Simulation summary

We ran PBEsol on Sn replacing Al in C15 CaAl<sub>2</sub> in #227 (1 out of 16) (remark: doubtful: it includes the strain energy of another functional's geometry) and found that its substitution energy is -0.26 eV.
We ran LDA on Pb replacing In in rhombohedral CuInSSe in #160 (1 out of 7) (remark: doubtful: it includes the strain energy of another functional's geometry) and found that its substitution energy is 1.05 eV.
When Te replacing Se in trigonal K<sub>3</sub>NaSe<sub>2</sub>O<sub>8</sub> (1 out of 6) is calculated with LDA (remark: doubtful: it includes the strain energy of another functional's geometry), the substitution energy is 0.37 eV.
When Mn replacing Pb (6-fold site) in shandite-type Rh<sub>3</sub>Pb<sub>2</sub>Se<sub>2</sub> (1 out of 8) is calculated with PBEsol, the substitution energy is 1.05 eV.